At the r2SCAN level, CsCl-type IrAl shows a shear modulus μ of 131 GPa and a Young modulus of 334 GPa.
At the r2SCAN+U+rVV10 level, Fe₂O(NO₃)₄ (No. 5) shows an atomic volume of 11.9 Å3/atom.
According to PBEsol, Ti3C (P-6m2) has a total magnetic moment per atom of 0.00 μB per atom.
According to r2SCAN, Hf₆Pd₁₆Ga₇(1 0 0) surface (No. 225) has a γ_surf of 1.59 J/m^2.